Simulation summary

When alpha-MnMoO4 (temperature: 300) is calculated with Boltzmann equation in PET-OMat, on a structure that the potential relaxed and DFT didn't (remark: without scattering by spins), the lattice contribution to the thermal conductivity along b at 300 K (Boltzmann transport, ML interatomic potential) is 1.28 W m⁻¹ K⁻¹ and the c-axis κ_lat at 300 K from Boltzmann transport with a machine-learned force field is 1.34 W m⁻¹ K⁻¹. We ran Boltzmann equation in PET-OMat, on a structure that the potential relaxed and DFT didn't on Cu2NiTeO6 (I212121) (temperature: 300, grain: 20) (remark: without scattering by spins) and found that its lattice contribution to the thermal conductivity along b at 300 K (Boltzmann transport, ML interatomic potential) is 1.29 W m⁻¹ K⁻¹, its c-axis κ_lat at 300 K from Boltzmann transport with a machine-learned force field is 1.38 W m⁻¹ K⁻¹ and its average lattice thermal conductivity at 300 K for a grain size of 20 nm (BTE, machine-learning potential) is 0.951 W m⁻¹ K⁻¹. We ran Boltzmann equation in PET-OMAD, on a structure that the potential relaxed and DFT didn't on Bi10Te3 (R-3m) (temperature: 300) (remark: without scattering by electrons; metallic, and in good metals electrons carry most of the heat; the lattice part leaves out scattering by electrons, so may be too high) and found that its lattice contribution to the thermal conductivity along b at 300 K (Boltzmann transport, ML interatomic potential) is 1.54 W m⁻¹ K⁻¹ and its c-axis κ_lat at 300 K from Boltzmann transport with a machine-learned force field is 1.32 W m⁻¹ K⁻¹. When spinel Ni2GeO4 (temperature: 300) is calculated with Boltzmann equation in PET-OMat, on a structure that the potential relaxed and DFT didn't (remark: without scattering by spins), the lattice contribution to the thermal conductivity along b at 300 K (Boltzmann transport, ML interatomic potential) is 28.94 W m⁻¹ K⁻¹ and the c-axis κ_lat at 300 K from Boltzmann transport with a machine-learned force field is 28.94 W m⁻¹ K⁻¹. When ZrTe4 (P4/mcc) (temperature: 300, grain: 50) is calculated with Boltzmann equation in PET-MAD, on a structure that the potential relaxed and DFT didn't (remark: without scattering by electrons; metallic, and in good metals electrons carry most of the heat; the lattice part leaves out scattering by electrons, so may be too high), the lattice contribution to the thermal conductivity along b at 300 K (Boltzmann transport, ML interatomic potential) is 3.46 W m⁻¹ K⁻¹, the c-axis κ_lat at 300 K from Boltzmann transport with a machine-learned force field is 5.84 W m⁻¹ K⁻¹ and the average lattice thermal conductivity at 300 K for a grain size of 50 nm (BTE, machine-learning potential) is 1.92 W m⁻¹ K⁻¹. When Y2GaTe (Cmcm) (temperature: 300) is calculated with Boltzmann equation in PET-OMat, on a structure that the potential relaxed and DFT didn't (remark: without scattering by electrons or spins; metallic, and in good metals electrons carry most of the heat; the lattice part leaves out scattering by electrons, so may be too high), the lattice contribution to the thermal conductivity along b at 300 K (Boltzmann transport, ML interatomic potential) is 3.49 W m⁻¹ K⁻¹ and the c-axis κ_lat at 300 K from Boltzmann transport with a machine-learned force field is 9.21 W m⁻¹ K⁻¹. When Y3MoO6 (Ia-3) (temperature: 300) is calculated with Boltzmann equation in PET-OMat, on a structure that the potential relaxed and DFT didn't (remark: without scattering by spins), the lattice contribution to the thermal conductivity along b at 300 K (Boltzmann transport, ML interatomic potential) is 14.03 W m⁻¹ K⁻¹ and the c-axis κ_lat at 300 K from Boltzmann transport with a machine-learned force field is 14.03 W m⁻¹ K⁻¹. We ran Boltzmann equation in PET-OMat, on a structure that the potential relaxed and DFT didn't on pyroxene SrMnGe2O6 (temperature: 300) (remark: without scattering by spins) and found that its lattice contribution to the thermal conductivity along b at 300 K (Boltzmann transport, ML interatomic potential) is 3.08 W m⁻¹ K⁻¹ and its c-axis κ_lat at 300 K from Boltzmann transport with a machine-learned force field is 4.08 W m⁻¹ K⁻¹.